Computed values

When Pt₃Au₅ (#166) is calculated with PBEsol (remark: doubtful), the density of electronic states g(E) within roughly 0.2 eV on either side of the Fermi level is 0.479 states/eV per atom.